Computed values

rev-vdW-DF2 predicts that a 4-atom Sn nanocluster on a single-layer 1T-HfS₂ nanosheet (lowest form found, unreacted with the surface) (remark: the same calculation in r2SCAN+rVV10 missed its lab check) has a cluster binding energy per atom vs. separated adatoms on the surface (positive = bound) of 0.39 eV, an energy to remove one atom from the cluster as an isolated adatom of 1.13 eV and a fragmentation energy, N → 2 + 2 atoms, both fragments adsorbed of 1.94 eV.
HSE06+D3(BJ) predicts that an O vacancy near the a-SiO₂/monolayer-MoS₂ interface (6.1 Å into the amorphous SiO2 from interface 1, at a site bonded to 2 Si) (remark: one site in one model; this method missed its lab check) has a trap energy above the valence band of 1L MoS₂, +2/0 transition of 0.37 eV, a (+2/0) transition level below the conduction band minimum of monolayer MoS₂ of 1.75 eV, a thermodynamic transition level ε(+2/0) relative to the valence band maximum of amorphous SiO₂ of 3.10 eV and a trap depth below the conduction band of amorphous SiO₂, +2/0 transition of 4.37 eV.
r2SCAN+rVV10 gives S-covered ZrN(100) at a coverage of 7.2 S atoms/nm², starting from the clean surface (0.84 nm² cell) (remark: a rebuilt layer, which a real surface needn't reach; the slab may be too thin) a mean QTAIM (Bader) atomic charge in the starting surface, surface Zr subsequently bonded to 1 added S of 1.99 e, a mean QTAIM (Bader) atomic charge of surface Zr in the modified surface, 1 added S attached of 2.33 e, an average backbond length to N before the modification for surface Zr bound to 1 of the added S (intact backbonds only) of 2.268 Å and an average length of the unbroken Zr–N back bonds after surface modification, for surface Zr atoms with 1 added S attached of 2.258 Å.
HSE06 on r2SCAN geometries gives an O atom (bonded to 1 In, 1 Ga and 1 Zn at 1.80 to 2.08 Å) in amorphous oxide with a metal composition of In:Ga:Zn = 5:1:6 (defect-free, quenched sample 5) (remark: such values missed their lab check; a learned potential made the glass) a C_Q (e²qQ/h) of ¹⁷O of 4.76 MHz.
r2SCAN+rVV10 gives a C atom (in C2H7GaNO; bonded to 3 H and N; one of 2 alike) of the adsorbed product of the step O-Ga(NMe2)2* + H2O → O-Ga(NMe2)(OH)* + HNMe2 (earlier: Ga(NMe2)3 monomer binds at O-H and loses NMe2 as HNMe2) on amorphous InGaZnO4 with 6.9 OH per nm² (coverage 0.86 per nm²) (remark: one small patch, and a learned potential made the glass; the surface is metastable, as it has a lower form; the product may have lower forms) a shortest C–H bond length of 1.09 Å, a length of the longest carbon–hydrogen bond of 1.10 Å, a bond distance R(C–N) of 1.47 Å and a z − z(top heavy atom of the adsorbate-free surface) of 1.6 Å.
r2SCAN predicts that a Zn atom (bonded to 4 O; 2.54 Å from the defect) at interstitial H (charge +1; as a hydroxyl; nearest metals Ga at 2.4 Å, Zn at 2.5 Å, Zn at 2.5 Å, Zn at 2.7 Å and Zn at 2.7 Å) in amorphous Ga-Zn oxide (Ga:Zn = 1:2) (remark: such values missed their lab check; a learned potential made the glass; includes a lasting rearrangement of the glass) has a QCC C_Q for Zn-67 of 30.1 MHz and a quadrupolar asymmetry of 0.65.
HSE06 predicts that the vacancy–yttrium complex (VO–YHf) in monoclinic HfO₂ (in its lowest form at each charge) (remark: the supercell may bias an open shell's anisotropy; its two charges lie on unlike sites or axes; not checked against measurements) has a (0/-1) charge transition level above the VBM at -1.5% hydrostatic volume change of 4.533 eV, a (0/-1) charge transition level above the VBM at +1.5% hydrostatic volume change of 4.522 eV, a (0/-1) charge transition level above the VBM at -2% biaxial strain in the (001) plane of 4.661 eV, a (0/-1) charge transition level above the VBM at +2% biaxial strain in the (001) plane of 4.443 eV, a thermodynamic transition level ε(0/-1) relative to the valence band maximum, uniaxial stress along [100] giving -1% strain of 4.547 eV and a thermodynamic transition level ε(0/-1) relative to the valence band maximum, uniaxial stress along [100] giving +1% strain of 4.497 eV.
BEEF-vdW on rev-vdW-DF2 geometries gives an ordered monolayer of the aminosilane C16H37NSi (O-H* + R-SiMe2(NMe2) → O-SiMe2R* + HNMe2, R = dodecyl) on monoclinic ZrO₂(1̄11) hydroxylated to 4.5 bridging OH nm⁻² (2.25 molecules per nm², 1 per cell) (remark: this kind of calculation missed its lab check; such changes were mostly too negative; includes a rearrangement of the surface) a ΔWF upon coating (vacuum-level offset, band bending not included) of 0.16 eV.
HISS gives vanadium replacing gallium in monoclinic Ga₂O₃ (on the Ga site with 6 O neighbours at a mean 2.00 Å, net spin 1 μB at charge +1 and 2 μB at charge 0) (remark: the host also self-traps holes; such values missed their lab check) a vertical luminescence energy for valence-band hole capture, initial defect charge 0 of 1.44 eV and an E_opt (vertical), hole photoionization to the valence band from charge +1 of 3.67 eV.
RPBE//rev-vdW-DF2 gives the reaction Ti(CH3CH(CH3)O)2N* → Ti(CH3CH(CH3)O)N* + CH3CH(CH3)O* on N/Ti-terminated TiN(100) (remark: this method puts whole depositions too far uphill) an energy change of the surface reaction, each species adsorbed on its own of 1.21 eV.
r2SCAN ΔSCF on r2SCAN+rVV10 geometries gives a C atom (bonded to 3 H and N; one of 6 alike) of intact adsorbed SiH(NMe2)3 on bare Ge(100), with buckled dimers (p(2×2)) (coverage 0.78 per nm²) (remark: its lab check passed, but had no case like this) a C 1s BE (vs. E_vac of the adsorbate-free surface, one-point calibration to experiment) of 292.15 eV.
r2SCAN+rVV10 predicts that bilayer MoSSe along the AbA BcB → AbA CaC sliding path (bottom layer S-Mo-Se, top layer Se-Mo-S, read upward) (at -2% biaxial strain, sites lettered from the bottom, anions in capitals) (remark: not checked against measurements) has an energy barrier per unit area for interlayer sliding of 1.375 meV Å⁻², a maximum shear stress along the interlayer sliding path of 378 MPa, a 2D elastic stiffness constant C11 of the monolayer of 152.8 N/m and a 2D elastic stiffness constant C12 of the monolayer of 35.0 N/m.
r2SCAN+rVV10 predicts that a Zr atom (in C11H24N3Zr; bonded to 3 N and 5 C, and to O of the surface) of reacted ZrCp(NMe2)3 (turned into C11H24N3Zr (with H from the slab, on O)) on β-Si3N4(0001) with 6.0 OH and 6.0 NH per nm² (coverage 0.67 per nm²) (remark: the surface is metastable, as it has a lower form; other products may be lower) has a shortest Zr–N bond length of 2.06 Å, a length of the longest zirconium–nitrogen bond of 2.52 Å, a shortest Zr–C bond length of 2.52 Å, a length of the longest zirconium–carbon bond of 2.56 Å, a r(Zr_ads–O_surf) of 2.25 Å and a z − z(top heavy atom of the adsorbate-free surface) of 2.4 Å.
G0W0@ωB97X-D3(BJ)//ωB97X-D3(BJ) predicts that gaseous BF(NH2)2 (name: diaminofluoroborane) (remark: not checked against measurements) has a binding energy of occupied level 9, counted from the highest, with levels of like energy grouped of 27.1 eV, a binding energy of occupied level 10, counted from the highest, with levels of like energy grouped of 27.8 eV and a binding energy of occupied level 11, counted from the highest, with levels of like energy grouped of 36.9 eV.
LDA gives polar orthorhombic (Pca21) Hf0.5Zr0.5O2 with N on 3.12% of the anion sites and F on 3.12% of the anion sites (stress-free, one quasi-random Hf16Zr16O60N2F2 cell, single domain, axis 1 the long one and 3 along the polarization as counted from fluorite) (remark: not checked against measurements) a C44 of 88 GPa, a C55 of 94 GPa and a C66 of 131 GPa.
LAK on r2SCAN geometries predicts that an O atom (of a hydroxyl; neighbours Zn at 2.08 Å (which has 4 O), In at 2.15 Å (6 O), In at 2.32 Å (6 O); H at 0.999 Å; 1.0 Å from the defect) at interstitial H (charge +1; as a hydroxyl; nearest metals In at 2.5 Å, Zn at 2.5 Å, Zn at 2.8 Å, In at 2.9 Å and In at 3.0 Å) in amorphous oxide with a metal composition of In:Ga:Zn = 3:2:1 (remark: such values missed their lab check; a learned potential made the glass; the sign means little, as η is near 1) has a C_Q (e²qQ/h) of ¹⁷O of -4.69 MHz and a quadrupolar asymmetry of 0.92.
r2SCAN predicts that Cl-doped ZnTe (F-43m, 6.25% of Te sites substituted, 1.1×10²¹ cm⁻³) (periodic array of neutral dopants, at the undoped r2SCAN+rVV10 lattice, no spin-orbit coupling) (remark: not checked against measurements) has a M_rms·V_cell for dopant scattering of electrons (q = 1.03 Å⁻¹, states 0.39 eV from E_c) of 100 eV Å³.
transition-state theory on HSE06-D3(BJ)//r2SCAN+rVV10 gives the etch step (*O)SiF3 + *Si-F → *O-*Si + SiF4(g) (SiF4 leaving, with a neighbour's F; once the site has reacted with 1 HF) on F-terminated α-quartz SiO₂(0001) (9.7 F/nm²) (1.44 nm² cell) (remark: r2SCAN+rVV10 missed its lab check on barriers) a common logarithm of the barrier-crossing rate coefficient in s⁻¹ at 25 °C of -39.5, a common logarithm of the barrier-crossing rate coefficient in s⁻¹ at 250 °C of -17.6 and a common logarithm of the barrier-crossing rate coefficient in s⁻¹ at 600 °C of -5.9.
PBEsol on rescaled r2SCAN geometries gives the substitutional-interstitial Ti-B pair (Ti on the Ru site) in Ru (space group P6₃/mmc) (96-site supercell) (remark: not checked against measurements) a binding energy (most stable structure identified, positive for attraction and negative for repulsion) of 0.173 eV.
rev-vdW-DF2 gives the reaction Ir(MeCp)(cod)* → Ir(MeCp)* + cod* on Ir(111) precovered with 5.6 CO per nm² (1.61 nm² cell, cod: 1,5-cyclooctadiene) (remark: this method missed its lab check on clean surfaces' barriers; a lower path, on which other bonds change too, may exist; DFT didn't follow the whole path; the clean surface's value is doubtful) a difference in gas-referenced transition-state energy between the covered and clean surfaces (covered − clean) of 0.49 eV.
transition-state theory on r2SCAN+rVV10 predicts that the reaction Sb(CH3)3(g) → Sb(CH3)2* + CH3* (dissociative adsorption) at the two atoms of one dimer (bare Si and bare Si) on otherwise saturated H/Si(001)-(2×1) surface (2.36 nm² cell) (remark: this method missed its lab check on barriers) has a log_10 k(800 °C) for barrier crossing by the adsorbed reactant (k in s⁻¹) of 5.9 and a log_10 k(1000 °C) for barrier crossing by the adsorbed reactant (k in s⁻¹) of 6.9.
LAK on r2SCAN geometries predicts that Ti_Ga-substituted α-Ga₂O₃ (R-3c) at an Ti fraction of 1.56% on the Ga site, 6.5×10²⁰ cm⁻³ (periodic array of neutral dopants, at the undoped r2SCAN lattice, site symmetry 1, no spin-orbit coupling) (remark: not checked against measurements; another form is close in energy, and other methods may prefer it) has a Ti contribution to the conduction band minimum of 0.4 % and a conduction band edge spin splitting (minority minus majority) of 0.003 eV.
DD-PBE0 on r2SCAN+rVV10 geometries gives perovskite CaTiO3 with 1 Zn for Ti and 2 Nb for Ti in 8 formula units (lowest arrangement found, stress-free, space group P1) (remark: not checked against measurements) a computed E_g of 3.29 eV.
PBEsol gives Fe at the Σ5 (210)/[001] symmetric tilt GB in body-centred cubic Mo (one solute atom per 0.89 nm²) (remark: the same calculation in r2SCAN missed its lab check) a minimum segregation energy over all sites, relative to a substitutional site in bulk Mo (negative if bound) of -1.22 eV.
HSE06 on r2SCAN geometries gives Si2N2O (space group Cmc21) (sinoite structure, axes c < b < a, in tension along [001], other stresses relaxed) (remark: the same calculation in r2SCAN missed its lab check) an ideal strength in tension, estimated at the strain where the r2SCAN stress peaks of 50.2 GPa.
r2SCAN predicts that S trapped at a vacancy in W (space group Pm-3n) (the lowest of the inequivalent W sites, S next to 8 W) (remark: rough, from a coarse k-mesh) has a relaxation volume ΔV_rel of -1.7 Å^3.
RPBE on r2SCAN geometries gives a recoiling N atom in GaN (space group P63mc) (wurtzite structure, bonded to 4 Ga, 192-atom cell at 0 K, kicked along [0.11 0.08 -0.19 -1], 10° from pointing at a bonded neighbour, on a line that passes 0.3 Å from the Ga atom 1.9 Å ahead, one trajectory after a recoil of 32.6 eV) (remark: not checked against measurements) a trajectory maximum of E_pot − E_pot(perfect crystal) of 25.83 eV.
rev-vdW-DF2 gives an ordered monolayer of the carboxylic acid C5H10O2 (R-COOH → RCOO* + H*, R = butyl, H* on a surface anion) on bare rutile SnO2(110) (2.33 molecules per nm², 1 per cell) (remark: this kind of calculation missed its lab check; sensitive to the slab's thickness; such changes were mostly too negative) a ΔWF upon coating (vacuum-level offset, band bending not included) of -1.92 eV.
RPBE//rev-vdW-DF2 predicts that SiH3SiHSiH3 adsorbed on Si-terminated PtSi(011) (axes b < a < c) precovered with 3.8 CH2CHCH2 per nm² (1.58 nm² cell) (remark: the same calculation in rev-vdW-DF2 missed its lab check on clean surfaces) has an E_form using SiH₄ gas and H₂ gas as references of 0.79 eV and a ΔΔE_ads vs. clean surface (positive = weaker binding) of 1.15 eV.
HISS gives an O vacancy near the interface of HfO2/SiO2 on Si(001) (model 2) (2.0 Å into the amorphous HfO2 from interface 3, the second interface of SiO2 with HfO2, at a site bonded to 3 Hf, Fermi level at the VBM of Si, against O2 molecules) (remark: one site in one model; a nearby site is lower; a lower state of another sort isn't counted; not checked against measurements) a formation energy of the +1 charge state of 6.01 eV.
LC-ωPBE-D3(BJ)/SMD//B3LYP-D4 gives the aqueous cleavage of the Si-N bond of Si(OSi(OH)3)(OH)2-NHSiH3 (a cluster model of nitride with silica on it) by F⁻ with NH4⁺ (3 further explicit waters, etchant at 1 mol/L, its parts already together, associative path) (remark: this method missed its lab check) a ΔG(separated reactants → reactant complex) at 25 °C of 3.3 kJ/mol, a ΔG_TS1 relative to the sum of the isolated reactants (Si–F bond making, T = 25 °C) of 48.2 kJ/mol, a G_rel of the 1st intermediate (adduct, T = 25 °C, referenced to separated reactants) of 16.5 kJ/mol, a ΔG‡(TS2, H transfer) measured from the separated reactants at 25 °C of 39.6 kJ/mol, a G(INT2, adduct) − G(separated reactants) at 25 °C of 15.2 kJ/mol and a Gibbs free energy of the third intermediate (adduct) relative to the separated reactants at 25 °C of 32.2 kJ/mol.
PBE0-D3(BJ) on r2SCAN+rVV10 geometries gives the reaction Si-O + HBr → Si-Br + H-O of one molecule with one Si-O bond in amorphous Hf2Si2O5N2 (at one 1.67 Å bond picked as typical, with the attacked Si bonded to 2 O and 2 N, and the leaving O to 2 Si at an angle of 129° to the bond) (remark: a learned potential made the glass; the highest of 2 saddles) a computed band gap E_g at Γ for the transition structure of 4.78 eV.